Simulation summary

formula, symmetry, system, functional, remark, result
monoclinic ZrO2, P21/c, "Au on Zr's site, net spin 1 μB at charge -4 and 0 μB at charge -5", DD-r²SCAN, "it has rearranged away from the named sites; one charge is never the lowest (negative U); an unsure charge correction; such barriers missed their lab check, and real ones can be far lower", "Marcus-theory energy barrier to electron capture, initial charge -4 0.01 eV"
Si (silicon), -, "Cᵢ-Zn_Si complex, total magnetic moment 1 μB for q = +1 and 0 μB for q = 0", DD-r²SCAN, "it has rearranged away from the named sites; the same atoms are lower as another defect; such barriers missed their lab check, and real ones can be far lower", "Marcus-theory energy barrier to electron capture, initial charge +1 0.30 eV; ΔE_b for hole capture, q = 0 (classical, from potential energy curves along the configuration coordinate) 0.02 eV; nonradiative hole capture barrier in the Marcus approximation, charge state 0 before capture 0.00 eV"
baddeleyite-type hafnium dioxide, -, "Sn_Hf-C_O complex, O site surrounded by 4 Hf atoms averaging 2.20 Å away, m_tot(q = -1) = 1 μB, m_tot(q = -2) = 0 μB", HISS, "one charge is never the lowest (negative U); the host also self-traps holes; such barriers missed their lab check, and real ones can be far lower", "nonradiative hole capture barrier in the Marcus approximation, charge state -2 before capture 1.69 eV"
alpha-calcium fluoride, -, "point defect Na_Ca, total magnetic moment 2 μB for q = +1 and 1 μB for q = 0", DD-r²SCAN, "the carrier changes its orbital on the way; one vibration describes it poorly; such barriers missed their lab check, and real ones can be far lower", "nonradiative hole capture barrier in the Marcus approximation, charge state 0 before capture 0.02 eV"